Computed values

With hybrid DFT (HSE06), we obtain for the Mg–vacancy complex (Mg_Zn–Va_Zn) in wurtzite OZn (charge +1, spin 3/2, about Cs symmetry, nucleus: Zn with 4 O at 1.94 to 2.00 Å, 2.0 Å from the atom with the most spin, mean of 2 alike, the lower in isotropic coupling's size of 2 such) a ⁶⁷Zn quadrupolar coupling constant C_Q of 16.8 MHz, an asymmetry parameter η of 0.31, a ∫(ρ↑ − ρ↓) dV over the atom's Voronoi cell of 0.005 electrons, a s-orbital spin population in the atom's PAW sphere of -0.005 electrons, a N_p↑ − N_p↓ in the atom's PAW sphere of -0.006 electrons and a d-orbital spin population in the atom's PAW sphere of 0.016 electrons.
Calculations on the N–Si complex (N_O–Si_Ga) in GaInO4Zn (#10) (Ga and Zn ordered in rows, charge +1, spin 1/2, on the O site with 2 Ga and 2 Zn at a mean 2.03 Å, about C1 symmetry, nucleus: Zn with 3 O at 1.97 to 2.00 Å and 1 N at 2.04 Å, 2.04 Å from the atom with the most spin) with hybrid DFT (HSE06) yield a ⁶⁷Zn quadrupolar coupling constant C_Q of -7.50 MHz, an asymmetry parameter η of 0.74, a ∫(ρ↑ − ρ↓) dV over the atom's Voronoi cell of 0.002 electrons, a s-orbital spin population in the atom's PAW sphere of -0.005 electrons, a N_p↑ − N_p↓ in the atom's PAW sphere of -0.005 electrons and a d-orbital spin population in the atom's PAW sphere of 0.010 electrons.